surface reaction AlCl3* → AlCl2* + Cl* over θ-CuAl2(101) (Al/Cu termination) by optB88-vdW//rev-vdW-DF2 (remark: this method puts whole depositions too far uphill) => reaction energy (each species adsorbed separately) 0.06 eV